ωB97M-V/C-PCM//B3LYP-D4 predicts that the aqueous oxidation of the Ge-Ge bond of Ge(SiH3)2(OH)-GeH3 (a cluster model of SiGe) by peracetic acid (3 additional explicit water molecules, 1 M etchant, single-step oxidation) (remark: this method missed its lab check; the change with temperature is unreliable; B3LYP-D4 and ωB97M-V disagree, so the saddle may be misplaced; probably too high, as this functional overestimates saddles with a long O-O bond; ωB97M-V's barriers for Ge and SiGe are far above those from measured etch rates) has a decadic logarithm of the Eyring–Polanyi rate per bond in s⁻¹ at 80 °C with etchant at 1 mol dm⁻³ of -8.4.

PW6B95-D3(BJ)//ωB97X-D3(BJ) predicts that MoF6 + SiCl2 → Mo(SiCl2F)F5 (insertion, gas phase) (remark: the same calculation in ωB97M-V missed its lab check on activation energies) has an enthalpy barrier at 298 K with respect to the free reactants on the singlet potential energy surface of 29.8 kJ/mol.